Computed values

Task: estimate the GGA-PBEsol result for the (100) face of Ti2RuAl (#51).
Answer: workfunction 4.28 eV

Task: estimate the r²SCAN result for the (101) face of Co2FeAl (#123).
Answer: workfunction 4.34 eV

Task: estimate the r2SCAN+rVV10 result for the (11-20) face of HgCd2 (#164).
Answer: workfunction 4.09 eV

Task: estimate the r²SCAN result for the (001) face of Ru8Al3Ge4Si3 (#129).
Answer: workfunction 4.73 eV

Task: estimate the r²SCAN result for the (0001) surface of BaAgAl4Si2 (R-3m).
Answer: workfunction 1.68 eV

Task: estimate the r²SCAN result for the (100) surface of Hf3NiPt2 (Pnma) (no spin).
Answer: workfunction 4.45 eV

Task: estimate the GGA-PBEsol result for the (100) face of Cr3Si-type Mo3Al.
Answer: workfunction 4.37 eV

Q: What does r²SCAN give for the (110) face of Re2AlGe (#99)?
A: The workfunction is 4.45 eV.

Task: estimate the r²SCAN result for the (31-2) face of Hf2Zn2GeSi (#12).
Answer: workfunction 4.41 eV

Q: What does r²SCAN give for the (100) face of W3Co3C (#227)?
A: The workfunction is 4.12 eV.

Q: What does r²SCAN give for the (110) face of ScZrRu2 (#225)?
A: The workfunction is 4.14 eV.

Q: What does r²SCAN give for the (10-13) face of YPt2Al (#194)?
A: The workfunction is 3.85 eV.